{"formula": "reaction Ru(PhEt)(chd)* → Ru(cyclo[C(CHCH3)CHCHCHCHCH])(chd)* + H* on Ru(0001) precovered with 5.0 O per nm²", "case": "1.59 nm² cell, PhEt: ethylbenzene, chd: 1,3-cyclohexadiene", "xc": "rev-vdW-DF2", "remark": "this method missed its lab check on clean surfaces' barriers", "ETS − EIS, with the adsorbed reactant as initial state [eV]": 0.39, "coverage-induced shift of the transition-state energy from its clean-surface value, both relative to the gas phase [eV]": 0.23}